TiBr2 (R3m), on the lattice of TiCl2 by optB88-vdW (remark: without LO-TO splitting) -> ω_max(Γ) 355 cm⁻¹
AgBaIrH6 (F-43m) by DFT (PBEsol) (remark: without LO-TO splitting) -> ω_max(Γ) 2002 cm⁻¹
BiAsO4 (I4_1/a) by r2SCAN meta-GGA (remark: without LO-TO splitting) -> ω_max(Γ) 809 cm⁻¹
SrLaAgAl (F-43m) by DFT (PBEsol) (remark: without LO-TO splitting) -> ω_max(Γ) 192 cm⁻¹
NiAu2Zn (Fm-3m) by optB88-vdW (remark: without LO-TO splitting) -> ω_max(Γ) 185 cm⁻¹
Cd5S4Se (Cm) by DFT (PBEsol) (remark: without LO-TO splitting) -> ω_max(Γ) 291 cm⁻¹
PdSn (Cmcm) by r2SCAN meta-GGA (remark: without LO-TO splitting) -> ω_max(Γ) 171 cm⁻¹
MoCu2 (I4/mmm) by HSE06 hybrid DFT (remark: without LO-TO splitting) -> ω_max(Γ) 223 cm⁻¹
Zr2MoPd (P4/mmm), on the lattice of Ta2MoPd by r2SCAN meta-GGA (remark: without LO-TO splitting) -> ω_max(Γ) 272 cm⁻¹
Ga2B2N2SbAs (Cm) by DFT (PBEsol) (remark: without LO-TO splitting) -> ω_max(Γ) 850 cm⁻¹
ZrSSe (P3m1) by rVV10 (remark: without LO-TO splitting) -> ω_max(Γ) 316 cm⁻¹
HfPd2 (Immm), on the lattice of TaPd2 by DFT (PBEsol) (remark: without LO-TO splitting) -> ω_max(Γ) 204 cm⁻¹
Zn2SbBr (I-42d) by r2SCAN meta-GGA (remark: without LO-TO splitting) -> ω_max(Γ) 244 cm⁻¹
AlGa3N4 (I-42m) by r2SCAN+D3(BJ) (remark: without LO-TO splitting) -> ω_max(Γ) 722 cm⁻¹
InC3O6H3 (R3m) by r2SCAN meta-GGA (remark: without LO-TO splitting) -> ω_max(Γ) 3114 cm⁻¹
O (P4_2/mnm) by SevenNet-0+D3(BJ) (machine-learned potential) (remark: doubtful: it relaxed to a cell whose proportions differ from the given one's by over 8%; without LO-TO splitting) -> ω_max(Γ) 1487 cm⁻¹